| formula | symmetry | functional | bulk modulus B_0 [GPa] |
|---|---|---|---|
| cubic ZrCo7 | Fm-3m | PET-OMat-S (machine-learned potential) | 161 |